GGA-PBEsol gives a neutral missing sodium atom (v_{Na}) in orthorhombic Na4Pd3AuPb4 (space group C222) (24-site supercell) a N(E) within ~0.4 eV of E_F of 0.383 states/eV per atom.
r2SCAN+rVV10 predicts that hexagonal TaWC2 (space group P-6m2) has a N(E) within ~0.4 eV of E_F of 0.482 states/eV per atom.
PBE+D3(BJ) gives hexagonal WSnSe4 (space group P-6m2) a N(E) within ~0.4 eV of E_F of 0.301 states/eV per atom.
GGA-PBE predicts that Pt substituting for Ag (site 2 of 2) in 4H-Ag (space group P63/mmc) (25% Pt) has a N(E) within ~0.4 eV of E_F of 0.357 states/eV per atom.
GGA-PBEsol predicts that IrCuAl4 (space group I422) has a N(E) within ~0.4 eV of E_F of 0.405 states/eV per atom.
GGA-PBE predicts that SnSi4C3Ge2 (space group Cm) has a N(E) within ~0.4 eV of E_F of 0.190 states/eV per atom.
DFT-LDA predicts that the neutral lead self-interstitial (Pb_{i}) in trigonal PbCdSnTe3 (space group P3m1) (24-site supercell) has a N(E) within ~0.4 eV of E_F of 0.246 states/eV per atom.
GGA-PBE gives Ge substituting for As (site 3 of 3) in Ga6PNAs3Sb (space group P1) (1 in 12) a N(E) within ~0.4 eV of E_F of 0.106 states/eV per atom.
GGA-PBE gives orthorhombic In2NAs (space group Pmc2_1) a N(E) within ~0.4 eV of E_F of 0.076 states/eV per atom.
GGA-PBEsol predicts that a neutral interstitial boron atom (B_{i}) in trigonal Ba3N (space group P-31m) (24-site supercell) has a N(E) within ~0.4 eV of E_F of 0.914 states/eV per atom.
revPBE gives a tantalum-on-lutetium substitution (Ta_{Lu}) in cubic LuFe2 (space group Fd-3m) (doped with 25% tantalum) a N(E) within ~0.4 eV of E_F of 0.733 states/eV per atom, a spin polarization near the Fermi level of 1.83 %, a net spin magnetic moment per cell of 12.74 μB and a maximum site-projected spin moment of 1.845 μB.
r²SCAN predicts that Al substituting for Fe in Zr2Fe (space group I4/mcm) (1 in 8) has a N(E) within ~0.4 eV of E_F of 0.970 states/eV per atom.
GGA-PBEsol gives a neutral W vacancy in WP2 (space group C2/m) (36-atom cell) a N(E) within ~0.4 eV of E_F of 0.293 states/eV per atom.
r2SCAN+D4 predicts that Bi3Se4 (space group R-3m) (remark: doubtful) has a N(E) within ~0.4 eV of E_F of 0.339 states/eV per atom.
GGA-PBEsol predicts that hexagonal HfZrN2 (space group P-6m2) ((0001) biaxial strain, ε_∥ = -1.2%) has a N(E) within ~0.4 eV of E_F of 0.255 states/eV per atom.
GGA-PBEsol predicts that rhombohedral PtNiTe2 (space group R3m) has a N(E) within ~0.4 eV of E_F of 0.500 states/eV per atom.